| compound | space group | system | functional | result |
|---|---|---|---|---|
| FeSi-type rhenium monosilicide | - | cadmium-for-rhenium substitution, 1 out of 16 | r2SCAN | density of states within about 0.4 eV of the Fermi level 0.560 states/eV per atom |
| CoSiTi | Pnma | - | PBE | density of states within about 0.4 eV of the Fermi level 0.758 states/eV per atom |
| δ-MoN | P63mc | Ti substituting for Mo (site 1 of 2), 1 in 16 | LDA | density of states within about 0.4 eV of the Fermi level 0.420 states/eV per atom |
| tantalum disilicide (TaSi2) | P3112 | antimony-for-silicon substitution, 1 out of 18 | r2SCAN | density of states within about 0.4 eV of the Fermi level 0.289 states/eV per atom |
| ruthenium monoaluminide (RuAl) | R-3m | - | PBEsol | density of states within about 0.4 eV of the Fermi level 0.730 states/eV per atom; Drude plasma energy (mean over directions) 7.791 eV; Drude plasma energy (in the basal plane) 7.782 eV; Drude plasma energy (along c) 7.810 eV; resistivity times mean free path, ρλ (mean over directions) 5.638 10⁻¹⁶ Ω m²; resistivity times mean free path, ρλ (in the basal plane) 5.652 10⁻¹⁶ Ω m² |
| Sn3PtS3Se3Te2 | Pm | - | PBEsol | density of states within about 0.4 eV of the Fermi level 0.198 states/eV per atom |
| orthorhombic platinum monosilicide | Pnma | tin-for-silicon substitution, 12.5% Sn-doped | r2SCAN+rVV10 | density of states within about 0.4 eV of the Fermi level 0.234 states/eV per atom |
| PdPtSi | I-4m2 | gold-for-platinum substitution, 1 out of 8 | MS2 | density of states within about 0.4 eV of the Fermi level 0.424 states/eV per atom |